Crystal & Symmetry & Case & Theory & Remark & Result \\
\hline
a Si dangling bond (backed by three O) near the interface of SiO2 on Si0.5Ge0.5(001) strained to Si & - & 3.6 Å into the amorphous SiO2 from interface 2, total charge 0, reaction: Si• + NH3 → Si-NH2 + H & r2SCAN + harmonic transition-state theory & one path at one site in one model; the bonds that change differ from those named; an end point may not be fully relaxed; more than one step, with one saddle converged; the products have a lower arrangement; only H's modes are counted; no tunnelling; not checked against measurements & kH/kD for the reverse reaction at 125 °C 1.2; kH/kD for the reverse reaction at 400 °C 1.3 \\
cleavage of Si-C in SiF3-CH2Cl(aq) under acid hydrolysis by H3O⁺, cluster model of an as-deposited or plasma-exposed low-k dielectric film & - & 1 M etchant, 3 more waters treated explicitly, associative channel & PBE0-D3(BJ)/SMD//B3LYP-D4 & this method missed its lab check; the change with temperature is unreliable; probably too high, as the hydronium must stay beside the bond & log10 of the reaction rate per bond in 1/s from the Eyring equation at 80 °C with 1 M etchant -14.6; log10 of the reaction rate per bond in 1/s from the Eyring equation at 160 °C with 1 M etchant -11.5 \\
(110)-oriented aluminum with 8.9 × 10¹⁴ fluorine atoms/cm² added to its bare surface & - & recoil ejection of F from the surface, outermost F atom with 1 F-Al bond to the surface, 8.492 eV recoil along the outward surface normal, 0.90 nm² cell, 0 K, single trajectory & r2SCAN molecular dynamics & - & net potential-energy increase ΔEp after 6.02 fs 1.67 eV; net potential-energy increase ΔEp after 13.06 fs 3.60 eV; net potential-energy increase ΔEp after 20.13 fs 4.86 eV; net potential-energy increase ΔEp after 30.59 fs 5.99 eV; net potential-energy increase ΔEp after 43.24 fs 6.59 eV; net potential-energy increase ΔEp after 57.59 fs 6.60 eV \\
the reaction cyclo[CCH(O)CH2CH2CCHCH2CH2]* → cyclo[CCH(O)CH2CH2CCHCHCH2]* + H* on Rh(100) & - & - & optB88-vdW//rev-vdW-DF2 & the same calculation in rev-vdW-DF2 missed its lab check; the path may rise further; only an estimate, as no saddle converged & ETS − EIS, with the adsorbed reactant as initial state 0.31 eV \\
HCN* dissociation to CH* + N* over Si-precovered, Si-terminated tetragonal WSi2(112) (14.5 adatoms/nm²) & - & lateral cell area: 1.24 nm² & RPBE//rev-vdW-DF2 & the surface itself rearranges; the search may have missed a lower arrangement of the layer & reverse activation barrier from the separately adsorbed products 2.14 eV; transition-state energy relative to the gas-phase reactant -0.71 eV; coverage-induced shift of the transition-state energy from its clean-surface value, both relative to the gas phase -0.84 eV \\
bixbyite In2O3 & Ia-3 & Ti on In's site next to a vacancy of In, on the In site with 6 O neighbours at a mean 2.18 Å and the In site with 6 O neighbours at a mean 2.19 Å, net spin 2 μB at charge +2 and 1 μB at charge +1 & HISS & the same atoms are lower as another defect; this method missed its lab check & (2+/+) CTL above the VBM 1.08 eV; (2+/+) CTL below the CBM 2.47 eV \\
bond scission in Mo(NH)(PF3)3* to give Mo(NH)(PF3)2* and PF3* on a β-Mo2N(001) slab terminated by Mo and N atoms & - & - & optB88-vdW//rev-vdW-DF2 & this method puts whole depositions too far uphill & reaction energy at infinite separation of the adsorbed species -0.02 eV \\
cubic BAs & F-43m & vacancy–Si complex (V_{B}–Si_{B}), most favourable atomic arrangement for each defect charge & hybrid DFT (HSE06) & the spin is unsure; not checked against measurements & (0/-) CTL above the VBM 0.77 eV; d(ET − EV)/dp, 0/-1 level -3 meV/GPa; pressure coefficient of the (0/-1) transition level relative to the conduction band, as depth below the CBM -4 meV/GPa \\